Computed values

GeSnS₄ (space group I4̄, no. 82) was studied in DFT-PBEsol, where its formation energy equals -0.33 eV/atom. Cd₅S₄Se (space group C2/m, no. 12) was studied in DFT-PBE, where its formation energy equals -0.49 eV/atom. Pb₂STe (space group P4/mmm, no. 123) was studied in DFT-PBE, where its formation energy equals -0.40 eV/atom. Within MACE-MPA-0 (machine-learned potential), SrHfSe3 (space group Pm-3m) is found to have a formation energy of -1.45 eV/atom. NiCoSi₂ (space group P4/mmm, no. 123) was studied in MACE-MPA-0 (machine-learned potential), where its formation energy equals -0.36 eV/atom. Within PBEsol+D3(BJ), Tl₃Ga₃Se₅Te (space group Cm, no. 8) (remark: doubtful: it includes the strain energy of another functional's geometry) is found to have a formation energy of -0.30 eV/atom. Cu2SSe (space group P3m1) was studied in r2SCAN+D4 (remark: doubtful: it includes the strain energy of another functional's geometry), where its formation energy equals -0.23 eV/atom. Within DFT-r2SCAN, AgCu₂Al (space group F4̄3m, no. 216) (remark: doubtful: it includes the strain energy of another functional's geometry) is found to have a formation energy of -0.05 eV/atom. Zr₃Nb₃Ga₂ (space group Pmm2, no. 25) was studied in WC (remark: doubtful: it includes the strain energy of another functional's geometry), where its formation energy equals -0.22 eV/atom. Within DFT-PBE, NaInOS (space group Pmm2, no. 25) is found to have a formation energy of -1.13 eV/atom. HfZr₂AlN₄ (space group Pmm2, no. 25) was studied in DFT-PBEsol, where its formation energy equals -1.71 eV/atom. GaAl (space group Cmmm) was studied in DFT (LDA) (remark: doubtful: it includes the strain energy of another functional's geometry), where its formation energy equals 0.03 eV/atom. Ti₂Fe₄SnC (space group P4/mmm, no. 123) was studied in DFT-PBEsol (remark: doubtful), where its formation energy equals 0.19 eV/atom. Within PBE+U, GdRu₂B₂ (space group Fddd, no. 70) is found to have a formation energy of -0.51 eV/atom. Within DFT (LDA), rock-salt TiN (space group Fm-3m) is found to have a formation energy of -2.22 eV/atom. Experimentally, TiN (Fm-3m) has a formation enthalpy of -80 kcal/mol (298 K). Pb₂SSe (space group Amm2, no. 38) was studied in PET-MAD-S 1.6 (machine-learned potential) (remark: doubtful: it includes the strain energy of another functional's geometry), where its formation energy equals -0.65 eV/atom. Within LAK, TiWIrCu (space group P4mm) (remark: doubtful: it includes the strain energy of another functional's geometry) is found to have a formation energy of -0.10 eV/atom. LiRhSc₂ (space group Fm3̄m, no. 225) was studied in WC, where its formation energy equals -0.54 eV/atom. Y₂SiGeO₇ (space group Cm, no. 8) was studied in DFT-r2SCAN, where its formation energy equals -3.21 eV/atom. Within PET-OMat-S (machine-learned potential), Sn₃Ge₉Si₄ (space group P3m1, no. 156) is found to have a formation energy of 0.08 eV/atom. Within DFT-PBE, V₃CrO₈ (space group Immm, no. 71) is found to have a formation energy of -2.27 eV/atom. PbAl₂ZrO₆ (space group I4̄2m, no. 121) was studied in DFT-PBEsol, where its formation energy equals -2.65 eV/atom. Within DFT-PBE, Lu₂Fe₃Co₄B₃ (space group P6/mmm, no. 191) is found to have a formation energy of -0.41 eV/atom. Sr2TiIrO6 (space group P4/mmm) was studied in MACE-MPA-0 (machine-learned potential), where its formation energy equals -2.52 eV/atom.